At the revTPSS level, PdPtSbPb (P3m1) shows a density of states within about 0.2 eV of the Fermi level of 0.448 states/eV per atom and a mean Fermi velocity of 7.626 10⁵ m/s.
At the LDA level, CoVSe4 (Cmmm) shows a density of states within about 0.2 eV of the Fermi level of 0.793 states/eV per atom.
At the r2SCAN level, KHgCl3 (Pm-3m) shows a density of states within about 0.2 eV of the Fermi level of 0.036 states/eV per atom.
At the r2SCAN level, SnSi4CGe4 (Cm) (+1.6% equibiaxial strain in (001), other strain components zero) shows a density of states within about 0.2 eV of the Fermi level of 0.075 states/eV per atom, an energy relative to the unstrained cell of 6.228 meV/atom and a mean in-plane stress, positive in tension of 3.136 GPa.